Calculations on ordered Ba₂Zn₀.₅Cd₀.₅ (P4/mmm) (1 + 1 superlattice) with DFT-PBEsol yield a calculated Eg of 0.00 eV.
With PET-OMat-S (machine-learned potential), we obtain for AgCu (R3̄m) an elastic constant C44 of 28.51 GPa, a Γ-point frequency of the computational cell's topmost phonon branch of 204.2 cm-1, a VRH Poisson's ratio of 0.377, an aggregate compressional wave velocity VP of 3.898 km/s, a transverse acoustic velocity vT in polycrystalline form of 1.731 km/s and a ΘD (elastic) of 235.9 K.
With DFT-PBEsol, we obtain for CoNi₃Al₂ (Cm) a DOS within ~0.4 eV of EF of 0.874 states/eV per atom, a spin polarization P close to the Fermi level of -20.93 % and a max. atomic spin moment ms of 0.838 μ_B.
With PET-MAD-S 1.6+D3(BJ) (machine-learned potential), we obtain for Ir2TeSeF2 (P3m1) (2 + 2 superlattice) an atomic volume of 17.7 Å³/atom.
Calculations on Cs₂BiSbS₄ (P3m1) (3 + 3 superlattice) with DFT-r2SCAN yield an atomic volume of 30.1 Å³/atom.
Calculations on V₄AlInC₂ (P3̄m1) (2 + 2 superlattice) with DFT-r2SCAN yield an atomic volume of 12.6 Å³/atom.
With SOGGA11, we obtain for RhSiS (P2₁/c) (remark: doubtful: it includes the strain energy of another functional's geometry) a formation enthalpy of -0.62 eV atom⁻¹.
With DFT-PBEsol, we obtain for V₄InGaC₂ (P6̄m2) (1 + 1 superlattice) an atomic volume of 12.3 Å³/atom.
Calculations on AuSF (C2/m) with rVV10 yield a formation enthalpy of -0.54 eV atom⁻¹.
With DFT-r2SCAN, we obtain for BaSr₃In₄As₄ (I4mm) a DOS within ~0.4 eV of EF of 0.286 states/eV per atom.
With DFT-HSE06, we obtain for Al2Si2SbP (Pm) (1 + 1 superlattice) a formation enthalpy of -0.21 eV atom⁻¹.
With PET-OMat-S (machine-learned potential), we obtain for LaNi2Pb (Pmma) a bulk modulus K of 68 GPa.
Calculations on Rb₂Al₂AsP (P2/m) (1 + 1 superlattice) with DFT (LDA) (remark: doubtful: it includes the strain energy of another functional's geometry) yield a formation enthalpy of -0.49 eV atom⁻¹.
With DFT-r2SCAN, we obtain for FrKAg₂Te₂ (P3̄m1) an electron effective mass of 0.10 mₑ.
Calculations on Ti2W4MnCo (P21/m) (2 + 2 superlattice) with vdW-DF2 yield a net spin moment of 0.12 μB per atom.
With DFT-r2SCAN, we obtain for Sb₃TeS (P2/m) (1 + 1 superlattice) a DOS within ~0.4 eV of EF of 0.387 states/eV per atom.